| compound | symmetry | method | magnetic moment [Bohr magnetons per atom] |
|---|---|---|---|
| Cu4CoS4 | I-42m | DFT (r2SCAN) | 0.0 |
| Ag1 Co3 H2 O12 P3 | C2/c | r2SCAN+U | 0.1 |
| Cu1 Ni1 | Pmma | DFT (r2SCAN) | 0.0 |
| Cl8 In1 Np1 Pb2 | P2/m | r2SCAN+rVV10 | 0.3 |
| FeRh5Ir2 | I4/mmm | DFT (r2SCAN) | 0.0 |
| Ag2 Cl6 Cu1 | P21/c | r2SCAN+U+rVV10 | 0.1 |
| B1 Fe1 Na3 O7 P1 | P21/m | r2SCAN+U | 0.0 |
| Ga1 Hf3 Mn8 | P3m1 | DFT (r2SCAN) | 0.0 |
| Li3Mn2Cr2O8 | P-1 | r2SCAN+U | 0.5 |
| Co2 Fe1 N1 Sn1 | P4/mmm | DFT (r2SCAN) | 0.2 |
| Al2 B2 Sc3 | Cmmm | DFT (r2SCAN) | 0.0 |
| Br6 Co1 Fe1 | C2/m | r2SCAN+U+rVV10 | 0.0 |
| ScNi4Au | F-43m | DFT (r2SCAN) | 0.2 |
| Fe1 Ga2 O6 Sn1 | P1 | r2SCAN+U | 0.4 |
| Cr2FeIr6 | Fmmm | DFT (r2SCAN) | 0.0 |
| H1 Li2 Mn1 O8 P2 | P21 | r2SCAN+U | 0.0 |
| BiScNpO6 | P-31c | DFT (r2SCAN) | 0.1 |
| Li4GdBiO6 | C2 | DFT (r2SCAN) | 0.6 |
| Y12Fe2In3 | I4/mmm | DFT (r2SCAN) | 0.0 |
| CrMn | Imma | DFT (r2SCAN) | 0.0 |
| Ga2 Ti3 Zn2 | Cmmm | DFT (r2SCAN) | 0.0 |
| F4 K2 O2 Tc1 | C2/m | DFT (r2SCAN) | 0.0 |
| Cr1 Cu3 Pt12 | P4/mmm | DFT (r2SCAN) | 0.0 |
| Cl6 Co2 Rb1 | C2/c | r2SCAN+U+rVV10 | 0.0 |